First-principles data

We ran optB88-vdW//r2SCAN+rVV10 on the reaction Rh(acac)3 → Rh(acac)2* + acac* (Rh(acac)3 = tris(acetylacetonato)rhodium) on clean Cu(111) (cell footprint 1.48 nm²) (remark: r2SCAN+rVV10 missed its lab check on barriers) and found that its transition-state energy relative to the separated reactants is 0.21 eV.
We ran transition-state theory on r2SCAN+rVV10 on the reaction O-[C3H9Si]* + MoO2Cl2 → O-MoO2Cl* + [C3H9Si]Cl at a full inhibitor layer of (dimethylamino)trimethylsilane (bound by SiMe3(NMe2) + H* → SiC3H9* + C2H7N; 3.1 per nm²) on hydroxylated (-111) surface of monoclinic HfO2 with terminal and bridging OH coverages of 2.3 and 2.3 nm⁻², respectively (1.31 nm² supercell, gas pressure 10 Pa) (remark: not checked against measurements; an unconfirmed saddle; with estimated vibrations) and found that its Arrhenius activation energy for reaction from the adsorbed state (400 °C) is 0.82 eV, its log10 A (s⁻¹), reaction from the adsorbed state, 400 °C is 10.8, its log10 of the forward rate constant from the adsorbed state (s⁻¹) at 400 °C is 4.7, its log10 of the rate constant of the reverse reaction in s⁻¹ at 400 °C is 0.7 and its log10 of the reactive sticking probability at 400 °C is -9.9.
We ran transition-state theory on HSE06-D3(BJ)//r2SCAN+rVV10 on the reaction Si-H* + MoCl5 → Si-Cl* + MoHCl4 at a full inhibitor layer of butanethiol (bound by BuSH + NH2* → C4H9S* + NH3; 3.4 per nm²) on Si(100)-(2×1), with one NH2 and one H on each dimer, and every NH2 on the same side of the row (1.18 nm² cell, gas at 10 Pa) (remark: not checked against measurements; with estimated vibrations) and found that its Arrhenius activation energy for product desorption into the gas phase at 400 °C is 1.07 eV and its log10 of the first-order rate constant for desorption of the gaseous product in s⁻¹ at 400 °C is 11.4.
We ran transition-state theory on r2SCAN+rVV10 on the reaction [C4H11Si]* + Ru(tmm)(CO)3 → [C4H11Si]Ru(tmm)(CO)2* + CO (Ru(tmm)(CO)3 = tricarbonyl(trimethylenemethane)ruthenium) at a full inhibitor layer of butylsilane (bound by SiH3(nBu) → SiC4H11* + ½ H2; 5.6 per nm²), less one molecule per cell, on clean TiN(100) (1.78 nm² supercell, gas pressure 10 Pa) (remark: not checked against measurements; from a constrained structure, not a true saddle; the final products' energy is unknown; with estimated vibrations) and found that its log10 of the net turnover frequency in s⁻¹ at 150 °C, neglecting competing reactions is -51.0, its log10 of the net turnover frequency in s⁻¹ at 250 °C, neglecting competing reactions is -41.7 and its log10 of the net turnover frequency in s⁻¹ at 350 °C, neglecting competing reactions is -35.4.
When the reaction [C4H9S]* + ZrCl4 → Cl* + [C4H9S]ZrCl3* at a full inhibitor layer of butanethiol (bound by BuSH → C4H9S* + ½ H2; 6.1 per nm²), less one molecule per cell, on clean W(110) (1.48 nm² supercell, gas pressure 10 Pa) is calculated with transition-state theory on r2SCAN+rVV10 (remark: not checked against measurements; from a constrained structure, not a true saddle; the reference layer relaxed to a lower form; the top may be a constrained point on the way into the layer; with estimated vibrations), the log10 of the net turnover frequency in s⁻¹ at 150 °C, neglecting competing reactions is -6.3, the log10 of the net turnover frequency in s⁻¹ at 250 °C, neglecting competing reactions is -5.2 and the log10 of the net turnover frequency in s⁻¹ at 350 °C, neglecting competing reactions is -4.4.
When the reaction O-[C3H9Si]* + Mn(iPr-amd)2 → O-Mn(iPr-amd)* + [C3H9Si]iPr-amd (Mn(iPr-amd)2 = bis(N,N'-diisopropylacetamidinato)manganese) at a full inhibitor layer of (dimethylamino)trimethylsilane (bound by SiMe3(NMe2) + H* → SiC3H9* + C2H7N; 2.8 per nm²) on amorphous SiO2 surface with an OH density of 4.1 nm⁻² (cell footprint 1.45 nm²) is calculated with r2SCAN+rVV10 (remark: not checked against measurements; a higher saddle may lie on the way; an unconfirmed saddle; one patch of a glass that a learned potential made; the slab has a lower form), the transition-state energy relative to the separated reactants is 2.56 eV and the barrier height measured from the adsorbed state is 3.42 eV.
We ran r2SCAN+rVV10 on the reaction RuO4 → RuO3* + O* at a full inhibitor layer of butanoic acid (bound by nPrCOOH → C4H7O2* + ½ H2; 6.3 per nm²), less one molecule per cell, on clean Ru(0001) (cell footprint 1.57 nm²) (remark: not checked against measurements; the inhibitors move aside, over an unknown barrier; the top may be a constrained point on the way into the layer) and found that its transition-state energy relative to the separated reactants is -0.47 eV and its ΔETS, inhibited minus uninhibited surface, each at its best site is 4.79 eV.
When the reaction N-H* + Ru(C6H6)(chd) → N-Ru(chd)(C6H6·H)* (Ru(C6H6)(chd) = (benzene)(1,3-cyclohexadiene)ruthenium) on β-Si3N4(0001) with 6.0 OH/nm² and 6.0 NH/nm² (1.50 nm² supercell, gas pressure 10 Pa) is calculated with transition-state theory on optB88-vdW//r2SCAN+rVV10 (remark: r2SCAN+rVV10 missed its lab check on sticking probabilities; a lower path may exist; a structure isn't fully relaxed; other bonds change too; the path runs on past a lower product; the product can fall back, so it assumes a further step that takes 1 s; the saddle may be that of another motion; the slab has a lower form; with estimated vibrations), the log10 of the net turnover frequency in s⁻¹ at 150 °C, neglecting competing reactions is -41.6, the log10 of the net turnover frequency in s⁻¹ at 250 °C, neglecting competing reactions is -36.6, the log10 of the net turnover frequency in s⁻¹ at 350 °C, neglecting competing reactions is -33.1 and the log10 of the net turnover frequency in s⁻¹ at 450 °C, neglecting competing reactions is -30.6.
When the reaction [C4H9S]* + MoO2(acac)2 → acac* + [C4H9S]MoO2(acac) (MoO2(acac)2 = bis(acetylacetonato)dioxomolybdenum) at a full inhibitor layer of butanethiol (bound by BuSH → C4H9S* + ½ H2; 5.9 per nm²), less one molecule per cell, on clean Mo(110) (1.54 nm² supercell, gas pressure 10 Pa) is calculated with transition-state theory on rev-vdW-DF2//r2SCAN+rVV10 (remark: not checked against measurements; from a constrained structure, not a true saddle; the top may be a constrained point on the way into the layer; with estimated vibrations), the log10 of the forward rate constant from the adsorbed state (s⁻¹) at 250 °C is -20.0.
We ran transition-state theory on optB88-vdW//r2SCAN+rVV10 on tetrakis(dimethylamido)hafnium adsorbed on a full inhibitor layer of butanal (bound by butanal → C4H7O* + ½ H2; 5.4 per nm²) on bare Pt(111) (1.67 nm² cell) (remark: not checked against measurements; the reference layer relaxed to a lower form; with estimated vibrations) and found that its log10[k_des,mol (s⁻¹)] at 150 °C is 10.8 and its log10[k_des,mol (s⁻¹)] at 250 °C is 12.4.
We ran optB88-vdW//r2SCAN+rVV10 on the reaction O-H* + Hf(NO3)4 → O-Hf(NO3)3* + HNO3 on wurtzite-structure (B4) CoO(0001) with 5.7 bridging OH per nm², standing in for the native oxide of cobalt (cell footprint 1.40 nm²) (remark: r2SCAN+rVV10 missed its lab check on barriers; a lower path may exist; includes a rearrangement of the surface; the adsorbed molecule has a nearly broken bond; this method nearly closes the oxide's gap) and found that its barrier height measured from the adsorbed state is 1.21 eV.
We ran ωB97M-V//r2SCAN+rVV10 on the reaction O-H* + Hf(OtBu)4 → O-Hf(OtBu)3* + tBuOH (Hf(OtBu)4 = tetrakis(tert-butoxo)hafnium) on OH-passivated 4H-SiC(0001) (one Si–OH bond per topmost Si) (cell footprint 1.80 nm²) (remark: not checked against measurements; on the hexagonally stacked one of this polytype's two terraces; the gaseous product is hardly bound there) and found that its reaction energy to the adsorbed products, relative to the separated reactants is -1.60 eV.